Computed values

In-substituted GaN in the rocksalt structure (In cation-site fraction 25%), cell and ions relaxed to zero stress, single Ga36In12N48 SQS cell | HSE06 on r2SCAN+rVV10 geometries (remark: this method missed its lab check) | calculated energy band gap (counting any defect levels): 2.28 eV
m-HfO2, Li atom occupying a Hf lattice site, total magnetic moment 2 μB for q = +1 and 1 μB for q = 0 | HISS (remark: the same atoms are lower as another defect; the host also self-traps holes; from an extrapolated curve; such barriers missed their lab check, and real ones can be far lower) | classical hole capture barrier at charge 0 from the configuration coordinate diagram: 0.03 eV | E_b (Marcus), hole capture, q = 0: 0.03 eV
amorphous Si3N4 surface with 4.3 NH2 nm⁻² and 4.3 NH nm⁻², reaction N-H* + HfCp(NMe2)3 → N-Hf(C5H5)(NMe2)2* + HNMe2 (HfCp(NMe2)3 = (cyclopentadienyl)tris(dimethylamido)hafnium) at a full inhibitor layer of trichloro(propyl)silane (bound by Si(nPr)Cl3 + H* → SiC3H7Cl2* + HCl; 2.6 per nm²), surface cell area 1.16 nm² | HSE06-D3(BJ)//r2SCAN+rVV10 (remark: not checked against measurements; from a constrained structure, not a true saddle; its edge-sharing tetrahedra may be unusually reactive; one patch of a glass that a learned potential made; the slab has a lower form) | TS energy relative to separated reactants: 2.71 eV | ΔE‡ (from the adsorbed state): 3.53 eV | shift of the transition-state energy by the inhibitor, inhibited less uninhibited surface, each at its best site: 3.30 eV
Mo3Si [Pm-3n, No. 223], vacancy-mediated Mo self-diffusion jump, 2.99 Å hop along (0.5, 0.25, -0.25) in fractional coordinates | RPBE + a wind-force scattering model (remark: the same calculation in r2SCAN missed its lab check; its sign is often wrong in transition metals) | K (= Z*_w·ρ, j ∥ jump direction, negative along the electron flow): -81 μΩ-cm
isolated Mo adatom on Co(0001) under 3% biaxial compressive strain | r2SCAN+rVV10 (remark: not checked against measurements) | adatom migration barrier for hopping in the most favorable direction: 0.169 eV
model native CuO_x surface (Cu2O(100), 5.6 bridge-bonded OH per nm²) relative to an amorphous SiO2 surface (4.1 OH per nm²), initial uptake of bis(2,4-dimethylpentadienyl)ruthenium with no inhibitor, precursor gas at 10 Pa | transition-state theory on r2SCAN+rVV10 (no better than guessing on published processes) (remark: this method missed its lab check on sticking probabilities; first steps on ideal surfaces, not a film's selectivity; one patch of a glass that a learned potential made; the slab has a lower form; this approach missed its lab check on selectivity; uptake on SiO2 is rough; uptake on oxidised Cu may be too low) | log10 of the uptake rate on oxidised Cu over that on SiO2 at 150 °C: 3.0 | log10 of the uptake rate on oxidised Cu over that on SiO2 at 250 °C: 1.6 | log10 of the uptake rate on oxidised Cu over that on SiO2 at 350 °C: 1.3
P21/c ZrO2 with 3.12% of the cations replaced by Ba, charge-balanced by O vacancies at 1.56% site concentration, Zr31BaO63 SQS supercell, one configuration, matched to the polar phase's (001) plane at 0% biaxial strain, own lowest-energy orientation | r2SCAN+rVV10 | cell volume per cation: 35.02 Å³ | average in-plane normal stress, (σ_1 + σ_2)/2, tension positive: -0.8 GPa
substitutional Ru on the Al site at the Σ3 (111)[1-10] symmetric tilt grain boundary of CsCl-type NiAl, solute coverage of one atom per 0.57 nm² | RPBE (remark: not checked against measurements) | Rice-Wang change in work of separation per solute atom, solute left in its as-cleaved position (negative if embrittling): 0.81 eV
Cl–H bond scission of HCl* to Cl* + H* over Rh(111) | optB88-vdW//rev-vdW-DF2 (remark: the same calculation in rev-vdW-DF2 missed its lab check; no saddle was found on the path) | E_max(proposed path) − E(adsorbed reactant): 0.00 eV | highest energy on the proposed pathway, relative to the vapour-phase reactant: -0.34 eV
dried a-SiO2 slab with a free OH coverage of 1.4 nm⁻² and strained Si exposed at the surface, O atom (in C2H4O; bonded to C, and to Si of the surface) of reacted MeCHO (inserted into a surface Si-O bond), coverage 0.69 × 10¹⁴ cm⁻² | PBEsol ΔSCF on r2SCAN+rVV10 geometries (remark: its lab check passed, but had no case like this; one small patch, and a learned potential made the glass; the surface is metastable, as it has a lower form; other products may be lower) | O 1s XPS binding energy referred to the vacuum level of the surface before adsorption and calibrated to a single measured peak: 538.02 eV | O 1s CLS relative to the substrate component: -0.16 eV
Nb [Im-3m, No. 229], fully relaxed (112)[-1-11] shear deformation | r2SCAN | strain perpendicular to the slip plane at a shear strain of 1.4%: -0.8 %
a Si dangling bond (backed by two Ge and one O) with added F near the interface of HfO2/SiO2 on Si0.75Ge0.25(001) strained to Si, 0.4 Å into the Si0.75Ge0.25 from interface 4, the lower (001) face of Si0.75Ge0.25 against SiO2 | HISS (remark: one site in one model; the site was built around H, so may be tight; a lower structure may be missing; not checked against measurements) | energy released on binding a free F atom, with the defect in charge state 0 both before and after: 6.36 eV | binding energy (BE) relative to gas-phase atomic F (E_F − E_VBM = 0 in Si0.75Ge0.25, positive means bound): 6.30 eV | F binding energy relative to the gas-phase atom (positive when bound, E_F midway between the VBM and CBM of Si0.75Ge0.25): 6.36 eV | energy gain on capture of a neutral F atom from vacuum (Fermi level at the Si0.75Ge0.25 conduction-band minimum, positive if exothermic): 6.23 eV